DFT results

ZnGaAlS4 [I-4]
functional: r2SCAN
electrons per atom (filled shells, S 3p): 4.8
band centre from the valence band top (filled shells, S 3p): -2.18 eV

Cs2Th2SnTe6 [C2/m]
functional: r2SCAN+rVV10
electrons per atom (filled shells, Cs 5p): 6.0
band centre from the valence band top (filled shells, Cs 5p): -8.62 eV
electrons per atom (filled shells, Th 6d): 2.4
electrons per atom (filled shells, Th 5f): 0.6
band centre from the valence band top (filled shells, Th 5f): -1.03 eV
electrons per atom (filled shells, Sn 5s): 1.9

Cs6VP4 [P63mc]
functional: r2SCAN+rVV10
electrons per atom (filled shells, Cs 5p): 5.9
band centre from the Fermi level (filled shells, Cs 5p): -9.60 eV
electrons per atom (filled shells, V 3d): 3.8
band centre from the Fermi level (filled shells, V 3d): -1.55 eV
electrons per atom (filled shells, P 3p): 4.3
band centre from the Fermi level (filled shells, P 3p): -1.26 eV

AcMg2NbN4 [Pmn21]
functional: r2SCAN
electrons per atom (filled shells, N 2p): 4.3
band centre from the valence band top (filled shells, N 2p): -1.76 eV

Pd8Zn2Si [Immm]
functional: r2SCAN
electrons per atom (filled shells, Pd 4d): 9.4
band centre from the Fermi level (filled shells, Pd 4d): -2.71 eV
electrons per atom (filled shells, Zn 3d): 10
band centre from the Fermi level (filled shells, Zn 3d): -6.97 eV
electrons per atom (filled shells, Si 3p): 2.6
band centre from the Fermi level (filled shells, Si 3p): -4.44 eV

SiTe3 [Pnma]
functional: r2SCAN+rVV10
electrons per atom (filled shells, Si 3p): 2.5
electrons per atom (filled shells, Te 5s): 1.8
band centre from the Fermi level (filled shells, Te 5s): -11.26 eV
electrons per atom (filled shells, Te 5p): 4.1
band centre from the Fermi level (filled shells, Te 5p): -2.85 eV

Ti4Mn3Ru [P4/mmm]
functional: r2SCAN
electrons per atom (filled shells, Ti 3d): 2.9
band centre from the Fermi level (filled shells, Ti 3d): -1.88 eV
electrons per atom (filled shells, Mn 3d): 5.9
band centre from the Fermi level (filled shells, Mn 3d): -1.86 eV
electrons per atom (filled shells, Ru 4d): 7.4
band centre from the Fermi level (filled shells, Ru 4d): -2.76 eV

ThCr2Si2-type PuCo2Si2
functional: r2SCAN
electrons per atom (filled shells, Pu 6d): 2.8
band centre from the Fermi level (filled shells, Pu 6d): -3.65 eV
electrons per atom (filled shells, Pu 5f): 5.3
band centre from the Fermi level (filled shells, Pu 5f): -1.08 eV
electrons per atom (filled shells, Co 3d): 8.0
band centre from the Fermi level (filled shells, Co 3d): -2.08 eV

Ca2Ni3Sn [R-3m]
functional: r2SCAN
electrons per atom (filled shells, Ni 3d): 9.0
band centre from the Fermi level (filled shells, Ni 3d): -1.60 eV
electrons per atom (filled shells, Sn 5s): 1.5
band centre from the Fermi level (filled shells, Sn 5s): -8.25 eV
electrons per atom (filled shells, Sn 5p): 3.6
band centre from the Fermi level (filled shells, Sn 5p): -3.31 eV

Y4PdZn3 [P4/mmm]
functional: r2SCAN
electrons per atom (filled shells, Y 4d): 2.4
band centre from the Fermi level (filled shells, Y 4d): -1.86 eV
electrons per atom (filled shells, Pd 4d): 9.3
band centre from the Fermi level (filled shells, Pd 4d): -3.35 eV
electrons per atom (filled shells, Zn 3d): 9.9
band centre from the Fermi level (filled shells, Zn 3d): -7.22 eV

Gd3Pd6Sb5 [Pmmn]
functional: r2SCAN
electrons per atom (filled shells, Sb 5s): 1.5
band centre from the Fermi level (filled shells, Sb 5s): -10.06 eV
electrons per atom (filled shells, Sb 5p): 3.5
band centre from the Fermi level (filled shells, Sb 5p): -3.58 eV

Mg3CrBr8 [C2/m]
functional: r2SCAN+U+rVV10
electrons per atom (filled shells, Cr 3d): 4.6
band centre from the valence band top (filled shells, Cr 3d): -2.15 eV
electrons per atom (filled shells, Br 4p): 5.6
band centre from the valence band top (filled shells, Br 4p): -3.43 eV